Calculated properties

| Compound | Symmetry | Case | Theory | Remark | Defect formation energy [eV] |
|---|---|---|---|---|---|
| TaPd6Te | P4/mmm | neutral C interstitial, 32-atom cell, from the pure elements | HSE06 hybrid DFT | doubtful: it includes the strain energy of another functional's geometry | 2.6 |
| cubic CaLaAuCu intermetallic | F-43m | La_{Au}[0] center, 32-atom cell, chemical potentials of the pure elements | r2SCAN+SOC | doubtful: it includes the strain energy of another functional's geometry | 3.1 |
| rhombohedral Na2CdSnCl6 (sodium cadmium tin chloride) | R3 | Sn_{Na}[0] center (site 2 of 2), 30-atom cell, chemical potentials of the pure elements | MS0 | doubtful: it includes the strain energy of another functional's geometry | 4.3 |
| triclinic ordered Sn0.5Si2.5Ge2C | P1 | Vac_{Ge}[0] center (site 2 of 4), 24-atom cell, chemical potentials of the pure elements | HSE06 hybrid DFT | doubtful: it includes the strain energy of another functional's geometry | -0.9 |
| rhombohedral Cu2MnO6Te | R3 | Vac_{Cu}[0] center (3-fold site), 40-atom cell, chemical potentials of the pure elements | DFT (PBEsol) | doubtful: the cells may differ in a second way, such as a distortion that only some of them made, so their differences needn't come from the stated change | 0.1 |
| cubic Ti3Zn2N (titanium zinc nitride) | P4_132 | H_{i}[0] center, 24-atom cell, chemical potentials of the pure elements | TPSS | doubtful: it includes the strain energy of another functional's geometry | -0.3 |
| trigonal Ge2Mo3SiTi3 | P31m | Vac_{Ge}[0] center, 27-atom cell, chemical potentials of the pure elements | HSE06 hybrid DFT | doubtful: it includes the strain energy of another functional's geometry | 3.3 |
| hexagonal CaCdHP | P6_3mc | Vac_{P}[0] center, 32-atom cell, chemical potentials of the pure elements | PBEsol+D3 | doubtful: it includes the strain energy of another functional's geometry | 2.9 |
| trigonal RbNiInCl6 (rubidium nickel indium chloride) | P312 | Cl_{i}[0] center, 27-atom cell, chemical potentials of the pure elements | r2SCAN meta-GGA | doubtful | 0.9 |
| Zr4AlN2 | Cmcm | neutral Zr vacancy (3-fold site), 28-atom cell, from the pure elements | MACE-MPA-0 (machine-learned potential) | - | 2.5 |
| tetragonal YGaAl6N8 (yttrium gallium aluminum nitride) | P-42m | Cu_{i}[0] center, 32-atom cell, chemical potentials of the pure elements | mBEEF | doubtful: it includes the strain energy of another functional's geometry | 6.1 |
| VSiSb | P4/nmm | neutral N interstitial, 24-atom cell, from the pure elements | rSCAN | doubtful: it includes the strain energy of another functional's geometry | 1.8 |
| hexagonal LaZnSi (lanthanum zinc silicide) | P6_3/mmc | Vac_{La}[0] center (site 2 of 2), 36-atom cell, chemical potentials of the pure elements | r2SCAN meta-GGA | - | 4.2 |
| trigonal TiRhAs (titanium rhodium arsenide) | P31m | Vac_{As}[0] center (next to 6 Rh and 3 Ti), 27-atom cell, chemical potentials of the pure elements | r2SCAN meta-GGA | - | 1.8 |
| monoclinic In3SSe2 | C2/m | Se_{S}[0] center, 36-atom cell, chemical potentials of the pure elements | HSE06+D3(BJ) | doubtful: it includes the strain energy of another functional's geometry | 0.1 |
| CaCl2O4 | - | Vac_{Cl}[0] center in a sheet, 28-atom cell, chemical potentials of the pure elements | r2SCAN meta-GGA | - | 0.9 |
| monoclinic As4Te3 | C2/m | As_{i}[0] center, in the arsenic-rich limit, using a cell of 42 atoms | PBEsol+D3 | doubtful: it includes the strain energy of another functional's geometry | 1.1 |
| Nb2CuSn | P4/mmm | neutral Sn vacancy, 32-atom cell, from the pure elements | r2SCAN meta-GGA | - | 3.4 |
| monoclinic Ca2YAgSe4 (calcium yttrium silver selenide) | P2/m | Vac_{Ag}[0] center, 32-atom cell, chemical potentials of the pure elements | MACE-MPA-0 (machine-learned potential) | - | 0.0 |
| rhombohedral MgSc4Ir2Cu intermetallic | R-3m | Vac_{Cu}[0] center, 32-atom cell, chemical potentials of the pure elements | DFT (PBEsol) | - | 0.5 |
| tetragonal ThRuSi3 (thorium ruthenium silicide) | I4mm | Ru_{Th}[0] center, 25-atom cell, chemical potentials of the pure elements | r2SCAN meta-GGA | - | 4.2 |
| RuRhPt6 | P4/mmm | neutral Ru-on-Rh antisite, 32-atom cell, from the pure elements | PET-OMAD-S (machine-learned potential) | - | 0.4 |
| orthorhombic MgHf2O5 (magnesium hafnium oxide) | Cmc2_1 | H_{i}[0] center, 32-atom cell, chemical potentials of the pure elements | HSE06 hybrid DFT | - | 2.1 |
| triclinic Fe2MgO8P2 | P1 | Vac_{O}[0] center (site 7 of 8), 26-atom cell, chemical potentials of the pure elements | DFT (PBEsol) | - | 4.6 |